crystal & space group & system & theory & remark & result \\
\hline
Al$_6$NP$_5$ & Pmm2 & - & DFT-PBEsol & - & transverse speed of sound in a polycrystal 4.475 km/s; elastic Debye temperature 561.8 K \\
Ta$_3$NaCs$_2$O$_9$ & P-3m1 & - & DFT (LDA) & - & energy of formation -2.87 eV/atom \\
NbTaGe & Fmmm & in the TaNbSi lattice & HISS+SOC & - & theoretical band gap 0.00 eV \\
BaCdOSe & P63mc & - & SevenNet-0 (machine-learned potential) & - & energy of formation -1.68 eV/atom \\
In$_2$ScYN$_4$ & C2/m & -2.4% equibiaxial strain in (001) & DFT-r2SCAN & - & volume 12.5 Å³/atom \\
Al$_3$Cu$_2$Pd & P4/mmm & - & SevenNet-l3i5 (machine-learned potential) & - & lowest optical phonon at the zone centre (negative if imaginary) 71.78 cm⁻¹ \\
purple gold (AuAl$_2$) & - & (111)-plane biaxial strain: -1.5%, cell clamped out of plane & DFT-PBEsol & without LO-TO splitting & top optical phonon 284 cm-1 \\
Cs2MgZnSTe2 & Cm & - & DFT-PBEsol & - & bulk modulus 20 GPa \\
GaZn$_2$AgSe$_4$ & I-42m & [110] axis strained uniaxially by +1.2% & DFT-PBEsol & - & volume 23.4 Å³/atom \\
AuFeSr$_2$P$_2$ & P-6m2 & - & DFT-PBEsol & not the ground state & lowest optical phonon at the zone centre (negative if imaginary) 70.47 cm⁻¹ \\
Ca4As2HBr & R-3m & - & MGGAC & - & theoretical band gap 2.06 eV \\
Ge$_3$C & P-4m2 & - & LDA+SOC & - & density of states within about 0.4 eV of the Fermi level 0.120 states/eV per atom \\